{"formula": "amorphous ternary oxide containing indium and gallium in a mole ratio of 2 to 1", "case": "O atom (bonded to 2 In and 2 Ga; 3.32 Å from the defect) at an O vacancy holding two H (charge 0; as two H on metals; the missing O was bonded to 3 In and 1 Ga; nearest metals Ga at 1.9 Å, In at 2.2 Å, In at 2.3 Å, In at 2.5 Å and In at 3.4 Å)", "xc": "HSE06 on r2SCAN geometries", "remark": "such values missed their lab check; a learned potential made the glass", "C_Q (e²qQ/h) of ¹⁷O [MHz]": 3.68}
{"formula": "In-Ga-Zn oxide (amorphous, 1:4:1 metal atomic ratio)", "case": "Ga atom (neighbours O at 1.79, 1.81 and 1.83 Å; nearest metal Ga at 2.92 Å; 1.91 Å from the defect) at an O vacancy (charge +1; the missing O was bonded to 2 Ga and 1 Zn; nearest metals Ga at 1.8 Å, Ga at 1.9 Å, Zn at 2.2 Å, Zn at 3.6 Å and Zn at 3.7 Å)", "xc": "DFT-r2SCAN", "remark": "a learned potential made the glass; this form is never the stable one in HSE06", "s-orbital spin population in the atom's PAW sphere [electrons]": 0.029, "p-projected spin density integrated over the atomic PAW sphere [electrons]": 0.052, "atomic d spin population ρd within the PAW radius [electrons]": 0.011}
{"formula": "W5Si3", "sg": "I4/mcm", "case": "randomly placed Si atoms on W sites, 6.2 per 100 lattice sites, or 10% of the W sites, atoms at rest, averaged over directions", "xc": "PBEsol + Kubo-Greenwood", "remark": "not checked against measurements; spin-orbit coupling, which is left out, would probably raise it", "residual resistivity ρ0 [micro-ohm cm]": 133, "residual resistivity per unit defect concentration [μΩ cm per % of sites]": 21}
{"formula": "the gas-phase dissociative ionization e⁻ + SiCl(NH2)2 → Si(NH2)2 + Cl⁺ + 2 e⁻", "xc": "r2SCAN-D4//ωB97X-D3(BJ)", "remark": "not checked against measurements", "reaction threshold energy from thermochemistry at 0 K [eV]": 16.07}
{"formula": "(0001) surface of AlN, three quarters of its topmost aluminum atoms capped by NH2 and the remainder by NH3, following adsorption of 6.0 HF per square nanometer", "case": "reaction HF(g) → HF(surface, split or whole), 1.00 nm² supercell", "xc": "RPBE//r2SCAN+rVV10", "remark": "not checked against measurements; the polar slab has an unscreened field", "mean energy change of the reaction on going from zero to this coverage [eV]": -1.66, "mean ΔE_rxn from 4.0 nm⁻² up to this coverage [eV]": -1.77}
{"formula": "m-HfO2", "case": "Mn interstitial", "xc": "DFT-r2SCAN", "remark": "this charge state isn't settled", "manganese Bader net charge at a total defect charge of +1 [e]": 0.94}
{"formula": "the 180° domain wall on (110) in tetragonal PbTiO3", "case": "at +1% biaxial strain across the polar axis", "xc": "r2SCAN+rVV10", "mean Pb bond length inside a domain [Å]": 2.659, "mean Ti bond length inside a domain [Å]": 2.007, "lav(Pb), domain wall [Å]": 2.829, "lav(Ti), domain wall [Å]": 2.004, "mean lead bond length at the transition state of the moving domain wall [Å]": 2.830, "mean titanium bond length at the transition state of the moving domain wall [Å]": 2.002}
{"formula": "Al(CH3)3···Si(O)(OSiH3)2 pre-reactive complex leading to Al(OSi(CH3)(OSiH3)2)(CH3)2 in the gas phase", "case": "singlet; second reactant: a molecular model of a silanone, which is an Si=O; surface modeled: silica", "xc": "PBE0-D3(BJ)//ωB97X-D3(BJ)", "remark": "not checked against measurements", "enthalpy at 298 K with respect to the infinitely separated reactants [kJ/mol]": -31.1}
{"formula": "α-cristobalite SiO2(101) surface with 4.9 single silanol groups per nm²", "case": "band of the O-H stretch of OH bonded to Hf (the highest in wavenumber of 3 such; one mode per cell) at the reacting site before the step Hf-O-H* + ZrCl4 → Hf-O-ZrCl3* + HCl (earlier: HfCl4 binds at O-H and loses Cl as HCl, then H2O replaces the grafted group's Cl with OH, releasing HCl (three times)), 1.6 nm² surface cell", "xc": "DFT-PBEsol", "remark": "such values missed their lab check in r2SCAN+rVV10", "harmonic wavenumber [cm-1]": 3828}
{"formula": "MoS2 (2H polytype, P63/mmc) containing 3.7×10²⁰ P atoms per cm³ on 1% of its S lattice sites", "case": "bulk layered host at its undoped r2SCAN+rVV10 lattice constants, regularly spaced neutral dopants, without spin-orbit effects", "xc": "TASK on r2SCAN+rVV10 geometries", "remark": "not checked against measurements", "scattering potential of the dopant for valence band holes (product of cell volume and r.m.s. matrix element, wave vector change 0.46 Å⁻¹, 0.31 eV from the band edge) [eV Å³]": 140}
{"formula": "single Ti adatom at a square-microfacet (A-type) step on the Ru(0001) surface", "xc": "r2SCAN+rVV10", "remark": "this method missed its lab check on barriers; the slab's magnetism may be an artefact", "migration barrier on the upper terrace, by hopping [eV]": 0.348, "barrier to adatom hopping along the ascending step edge, on the lower terrace side [eV]": 0.647, "activation energy for hopping down over the step edge, starting at the upper edge [eV]": 0.633, "step-edge (Ehrlich–Schwoebel) barrier for interlayer hopping, descent saddle minus terrace saddle [eV]": 0.728, "downhill exchange barrier at the step, from the upper edge [eV]": 0.333, "ΔEES for the exchange mechanism, ETS(descent) − ETS(terrace) [eV]": 0.428}
{"formula": "InGaZnO4 in a low-density amorphous state at 4.75 g/cm³", "case": "O atom (of a hydroxyl; neighbours Zn at 1.96 Å (which has 4 O), Zn at 2.02 Å (4 O), In at 2.52 Å (5 O); H at 0.963 Å; 0.96 Å from the defect) at interstitial H (charge +1; as a hydroxyl; nearest metals Zn at 2.6 Å, Zn at 2.6 Å and In at 3.1 Å), broadening = 1 eV, energy calibrated to expt. ZnO peak", "xc": "LAK with a full core hole on r2SCAN geometries", "remark": "such values missed their lab check; a learned potential made the glass", "X-ray absorption onset E_onset at the O K edge (0.25 Mb criterion) [eV]": 533.24, "intensity-weighted mean energy of the O K-edge absorption (528–548 eV) [eV]": 538.89, "energy position E_max of the only O K-edge XAS maximum [eV]": 535.6}
{"formula": "gaseous RhMeCl2", "case": "name: dichloro(methyl)rhodium", "xc": "ωB97X-D3(BJ)", "remark": "a ground state's spin is unsure", "vibrational zero-point energy [eV]": 1.053, "lowest harmonic frequency [cm-1]": 43, "maximum harmonic wavenumber ν̃_max [cm-1]": 3232}
{"formula": "Ga2O3(s)", "sg": "C2/m", "case": "etch reaction 1/2 Ga2O3(s) + 3 HCl(g) + 2 PMe3(g) → GaCl3(PMe3)2(g) + 1.5 H2O(g)", "xc": "rev-vdW-DF2//r2SCAN+rVV10", "remark": "only r2SCAN+rVV10 has a lab check's verdict", "total reaction energy per atom removed [eV]": -2.35}
{"formula": "orthorhombic In4Rh2Sc5", "sg": "Pbam", "case": "r2SCAN-optimized geometry with lattice parameters c < a < b", "xc": "LAK", "G/A (ballistic) across (001) [×10¹⁵ S/m²]": 0.418, "G/A (ballistic) across (100) [×10¹⁵ S/m²]": 0.246, "G/A (ballistic) across (010) [×10¹⁵ S/m²]": 0.243, "G/A (ballistic) across (110) [×10¹⁵ S/m²]": 0.246, "G/A (ballistic) across (101) [×10¹⁵ S/m²]": 0.417, "G/A (ballistic) across (011) [×10¹⁵ S/m²]": 0.418}
{"formula": "the reaction CO2* → CO* + O* on Mo(321)", "xc": "optB88-vdW//rev-vdW-DF2", "remark": "the same calculation in rev-vdW-DF2 missed its lab check", "transition-state energy relative to the adsorbed reactant [eV]": 0.41, "apparent activation energy relative to the gas-phase reactant [eV]": -1.64}
{"formula": "gas-phase reaction TiCp2Me2 + H2 → TiCpHMe2 + CpH", "xc": "ωB97M(2)//PBE0-D3(BJ)", "remark": "not checked against measurements", "enthalpy of activation at 298 K (one step, relative to separated reactants) [kJ/mol]": 234.5}
{"formula": "an interstitial O2 molecule in amorphous In-Ga-Zn oxide (In:Ga:Zn = 2:1:3)", "case": "at a site beside a void where it rests at charge 0 as a triplet O2 molecule, with O bonded to no metal, and O bonded to no metal, Fermi level at the conduction band minimum, against O2 gas", "xc": "DFT-r2SCAN", "remark": "a learned potential made the glass; not checked against measurements, and a related check on crystals missed; without dispersion; one site in one model", "formation energy in charge state 0 [eV]": 0.34, "formation energy in charge state -2 [eV]": -0.01}
{"formula": "unsupported (101) thin film of I41/amd anatase TiO2 with a thickness of 4 metal-atom layers", "case": "2×1 cell, with 2 × (O replaced by 2 F) on each face per 39 Å² cell", "xc": "PBEsol on r2SCAN+rVV10 geometries", "remark": "not checked against measurements", "surface energy (mean of both faces, relative to the crystal and free HF and H2O at 0 K) [J/m2]": -0.5, "ΔE_rxn per O exchanged for 2 F (clean-slab reference, HF consumed, H2O formed, negative if favored) [eV]": -1.335, "vacuum-level difference ΔE_vac between the two sides (absolute value) [eV]": 0.00}
{"formula": "In-Ga-Zn oxide (amorphous, 4:2:3 metal atomic ratio)", "case": "O atom (bonded to 3 Zn; to 1 Ga and 3 Zn without the defect; 3.91 Å from the defect) at interstitial H (charge -1; as a hydroxyl; nearest metals Zn at 2.4 Å, Zn at 2.6 Å, Ga at 2.7 Å, In at 2.8 Å and In at 2.8 Å)", "xc": "DFT-r2SCAN", "remark": "such values missed their lab check; a learned potential made the glass; metals trap two of the electrons, and in HSE06 such forms are almost never as stable as charge +1", "C_Q (e²qQ/h) of ¹⁷O [MHz]": 4.09, "quadrupolar asymmetry": 0.59}
{"formula": "bixbyite In2O3", "case": "H–O complex (H_{i}–O_{i}), charge 0, spin 1/2, about C1 symmetry, nucleus: In with 6 O at 2.17 to 2.24 Å, 2.64 Å from the atom with the most spin", "xc": "r2SCAN on HSE06 geometries", "remark": "this charge is never the stable one", "¹¹⁵In nuclear quadrupole coupling constant [MHz]": 155, "Voronoi atomic spin population ρ [electrons]": -0.004}
{"formula": "In-Ga-Zn oxide (amorphous, 4:1:1 metal atomic ratio)", "case": "In atom (bonded to 5 O; to 4 O without the defect; 3.73 Å from the defect) at an O vacancy holding one H (charge +1; as H on metal; the missing O was bonded to 4 In; nearest metals In at 2.0 Å, In at 2.1 Å, In at 2.2 Å, In at 2.8 Å and In at 3.7 Å)", "xc": "LAK on r2SCAN geometries", "remark": "such values missed their lab check, which had only other elements; a learned potential made the glass", "indium-115 quadrupolar coupling C_Q [MHz]": 205}
{"formula": "isolated slab with 8 metal-atom layers built from bulk ferroelectric Pca21 ZrO2 in the (001) orientation", "case": "polar along c, each face carrying 2 H2O per 27 Å² cell, with 1 H⁺ fewer on the positive face and 1 more on the negative face", "xc": "r2SCAN+rVV10", "remark": "not checked against measurements", "average M–OH distance for OH bridging 2 metal centers on the P− side [Å]": 2.20, "mean atoms-in-molecules (AIM) charge of OH shared by 2 cations on the negatively poled face [e]": -0.69, "mean bond distance of H2O with 1 neighboring cation at the surface with negative polarization charge [Å]": 2.28, "avg. Bader partial charge of H2O (bound to 1 cation, negative polar surface) [e]": -0.02}
{"formula": "Si", "case": "Ga–Na complex (Ga_{Si}–Na_{i}), lowest formation energy configuration for each q", "xc": "DFT-HSE06", "relaxation volume of the defect with charge 0 [Å3]": 17.2, "rate of change of formation energy with (001) in-plane biaxial tensile strain at charge 0 [meV/%]": -132, "strain sensitivity of the defect formation energy under [110] uniaxial tensile stress, signed minimum over orientations (q = 0) [meV/%]": -64, "maximum ∂E_form/∂ε over orientations, uniaxial tension along [110] with lateral relaxation, charge state 0 [meV/%]": -60}